Simulation summary

At the r2SCAN, harmonic level, MgSnF$_6$ (magnesium hexafluorostannate) (R-3) (element: Sn) shows a single-axis r.m.s. atomic displacement √⟨u²⟩ of Sn at T = 298 K (r2SCAN meta-GGA) of 0.079 Å.